{"formula": "rhombohedral Na₂SiB₃", "sg": "R3̄m, No. 166", "xc": "r²SCAN+rVV10", "volume per atom [Å³/atom]": 14.6}
{"formula": "monoclinic MgPd₃S₆", "sg": "C2/m, No. 12", "xc": "rev-vdW-DF2", "volume per atom [Å³/atom]": 18.3}
{"formula": "WMnB", "sg": "Pnma", "xc": "GGA-PBE", "volume per atom [Å³/atom]": 10.7}
{"formula": "tetragonal PbTa₂O₆", "sg": "P4/mmm, No. 123", "xc": "r²SCAN", "volume per atom [Å³/atom]": 13.8}